DFT results

| crystal | symmetry | system | method | remark | electrical resistivity at 300 K [uOhm cm] |
|---|---|---|---|---|---|
| Sr3CaMg2 | P4/mmm | - | r2SCAN | - | 23.5 |
| LiAu2ZnAl | #156 | constrained to the MgAu2ZnAl lattice | PBEsol | - | 12.6 |
| YZr3 | #25 | - | PBEsol | - | 55.2 |
| TiSi4TaC6 | P3m1 | - | PBEsol | doubtful | 155.8 |
| ScHfP2 | R-3m | - | PBEsol | - | 16.3 |
| W5VN6 | #187 | - | PBEsol | - | 34.2 |
| ZrZnCuIn | F-43m | - | PBEsol | - | 28.4 |
| Hf2RuCu | #123 | - | PBEsol | - | 33.2 |
| SrMgPt2Si2 | #164 | - | PBEsol | - | 16.2 |
| Zr6AuSn | #200 | - | PBEsol | - | 36.7 |
| TiNbGa6 | #123 | - | PBEsol | - | 16.4 |
| TaW4Mo | #164 | - | r2SCAN | - | 4.4 |